Calculated properties

compound; system; method; remark; net GPC (Mo, 100 °C) [atoms/nm²]
molybdenum thermal ALD on the Mo(110) surface by alternating Mo(CO)₆ and N₂H₄ pulses; doses: 10 Pa for 2 s then 100 Pa for 10 s, with 5 s purges; a mean-field microkinetic model on rev-vdW-DF2 (worse than guessing on published processes); "this model missed its lab check; the model has no sink for the precursor's carbon, so any that stays limits growth; saturation is unsure, as dense layers rebuild the surface; no growth of Mo, with solid MoN favoured; that may be false, as this functional puts deposition too far uphill; not yet steady"; 0.069